DFT results

Within rev-vdW-DF2 with HSE06 band edges, vanadium at the In position in indium antimonide (InSb) (with the pure elements as reservoirs) (remark: an unsure finite-size correction; not checked against measurements) is found to have a formation energy with Fermi level in mid gap of 1.38 eV and a most stable charge with Fermi level in mid gap of 0.00 e.
Within PBE0-D3(BJ)//ωB97X-D3(BJ), gaseous NbO(OH)(OiPr)2 (name: hydroxodiisopropoxooxoniobium) (remark: not checked against measurements) is found to have a vertical ionization energy of 9.57 eV, an adiabatic ionization energy of 9.15 eV, an adiabatic electron affinity of -0.03 eV and an anion vertical detachment energy of 1.05 eV.
interstitial H near the interface of SiO2 on Si0.75Ge0.25(110) strained to Si (4.3 Å into the amorphous SiO2 from interface 1, bonded to 1 Si at charge +1, bonded to 1 Si at charge -1) was studied in r²SCAN (remark: one site in one model; its rebonding leaves an atom further out short of a bond; the same calculation in HSE06 missed its lab check), where its transition level above valence band of Si0.75Ge0.25 (+1/-1) equals 0.21 eV.
Nb3B4 (Immm) ((011) top surface, current along [100], single crystal with fully diffuse surfaces) was studied in r2SCAN + a Boltzmann size-effect model (remark: not checked against measurements; its bulk resistivity comes from a calculation that missed its lab check), where its square-wire resistivity at 295 K (5 nm wide) equals 25.1 μΩ cm, its square-wire resistivity at 295 K (10 nm wide) equals 16.2 μΩ cm and its square-wire resistivity at 295 K (20 nm wide) equals 11.8 μΩ cm.